## PtCu2 in P-3m1, +1% biaxial strain in the (0001) plane
EAM (force field) results
ΔE vs. the undeformed cell: 2.080 meV atom⁻¹
average in-plane stress (tensile positive): 2.631 GPa

## Pb2TiSnO6 in Pmm2, +1.5% biaxial strain in the (001) plane, other dimensions held
SevenNet-l3i5 (machine-learned potential) results
ΔE vs. the undeformed cell: 5.559 meV atom⁻¹
average in-plane stress (tensile positive): 4.135 GPa

## cubic Fe7Co in Im-3m, #229, +1% isotropic strain within the (001) plane
SevenNet-l3i5 (machine-learned potential) results
ΔE vs. the undeformed cell: 1.157 meV atom⁻¹
average in-plane stress (tensile positive): 1.594 GPa

## BaTiO3 in Amm2, +3% uniaxial strain along [010], other dimensions held
MACE-MPA-0 (machine-learned potential) results
ΔE vs. the undeformed cell: 7.027 meV atom⁻¹
uniaxial stress σ (positive in tension): 5.233 GPa

## hexagonal Pd3Ni3GeSi2 in P-6, #174, +2.4% (0001) biaxial strain, out-of-plane dimension fixed
PET-OMat-S (machine-learned potential) results
ΔE vs. the undeformed cell: 16.47 meV atom⁻¹
average in-plane stress (tensile positive): 7.965 GPa

## orthorhombic WMoO6 in Cmcm, #63, -4.5% (001) biaxial strain, out-of-plane dimension fixed
SevenNet-l3i5 (machine-learned potential) results
ΔE vs. the undeformed cell: 80.14 meV atom⁻¹
average in-plane stress (tensile positive): -22.31 GPa

## orthorhombic W3MoSe8 in Imm2, #44, -1% isotropic strain within the (010) plane
PBE+D3(BJ) results
ΔE vs. the undeformed cell: 3.013 meV atom⁻¹
average in-plane stress (tensile positive): -2.389 GPa

## orthorhombic Ag2CuSn in Pmm2, #25, under uniaxial strain of -1% in the [010] direction
SevenNet-l3i5 (machine-learned potential) results
ΔE vs. the undeformed cell: 0.174 meV atom⁻¹
uniaxial stress σ (positive in tension): -0.317 GPa

## TlSe-type thallium indium disulfide, +3% [001]/[100] shear strain
r²SCAN results
ΔE vs. the undeformed cell: 0.694 meV atom⁻¹
shear stress component: 0.301 GPa

## CoNi3Al4 in R-3m, +3% biaxial strain in the (0001) plane
EAM (force field) results
ΔE vs. the undeformed cell: 21.74 meV atom⁻¹
average in-plane stress (tensile positive): 9.689 GPa

## α-cristobalite silica in P41212, #92, -1.2% isotropic strain within the (001) plane
PBE results
ΔE vs. the undeformed cell: 1.320 meV atom⁻¹
average in-plane stress (tensile positive): -0.750 GPa

## rock-salt lead sulfide, +1% isotropic strain within the (001) plane
RPBE results
ΔE vs. the undeformed cell: 1.825 meV atom⁻¹
average in-plane stress (tensile positive): 1.121 GPa